Compound, Space group, Case, Theory, Remark, Highest stable charge [e]
ordered Mg0.125Zn0.875Se, "F-43m, no. 216", "silicon-for-selenium substitution, ordered alloy, 16e, Zn×4 at 2.47 Å on average", r²SCAN with HSE06 band edges, a further charge may be stable; a charge may not be stable, 4